In2MoO6 (space group #150) / r2SCAN meta-GGA / net magnetic moment μ: 0.00 μB per atom